First-principles data

crystal & case & theory & remark & result \\
\hline
thermal ALD of TaSi2 on Si-terminated TaSi2(10-12) using Ta(CH3O)5 and then SiH3N(CH3)2 & doses: 10 Pa for 2 s then 100 Pa for 10 s, with 5 s purges & a mean-field microkinetic model on r2SCAN+rVV10//rev-vdW-DF2 (worse than guessing on published processes) & this model missed its lab check; growth from the precursor alone may be false; the model has no sink for the precursor's carbon, so any that stays limits growth; saturation is unsure, as dense layers rebuild the surface; no growth of TaSi2, with solid TaC favoured; that may be false, as this functional puts deposition too far uphill & net Si gain per ALD cycle at a substrate temperature of 100 °C 0.00 atoms/nm²; net Ta gain per ALD cycle at a substrate temperature of 100 °C 0.00 atoms/nm² \\
thermal ALD process for WSi2 with WBr5 as the first precursor and Si2H6 as the second reactant on Si-terminated tetragonal WSi2(112) & doses: 10 Pa for 2 s then 100 Pa for 10 s, with 5 s purges & a mean-field microkinetic model on optB88-vdW//rev-vdW-DF2 (worse than guessing on published processes) & this model missed its lab check; growth from the precursor alone may be false; some by-products' volatility is assumed; saturation is unsure, as dense layers rebuild the surface; no growth of WSi2; that may be false, as this functional puts deposition too far uphill & net Si gain per ALD cycle at a substrate temperature of 100 °C 0.00 atoms/nm²; net W gain per ALD cycle at a substrate temperature of 100 °C 0.00 atoms/nm² \\
TiSi2 growth on the Si-terminated (111) surface of C54-phase TiSi2 by thermal ALD (TiCl4 first, SiH2Cl2 second) & doses: 10 Pa for 2 s then 100 Pa for 10 s, with 5 s purges & a mean-field microkinetic model on rev-vdW-DF2 (worse than guessing on published processes) & this model missed its lab check; saturation is unsure, as dense layers rebuild the surface; no growth of TiSi2; that may be false, as this functional puts deposition too far uphill & net Si gain per ALD cycle at a substrate temperature of 100 °C 0.00 atoms/nm²; net Ti gain per ALD cycle at a substrate temperature of 100 °C 0.00 atoms/nm²; net Si gain per ALD cycle at a substrate temperature of 200 °C 0.00 atoms/nm²; net Ti gain per ALD cycle at a substrate temperature of 200 °C 0.00 atoms/nm²; net Si gain per ALD cycle at a substrate temperature of 300 °C 0.099 atoms/nm²; net Ti gain per ALD cycle at a substrate temperature of 300 °C 0.049 atoms/nm² \\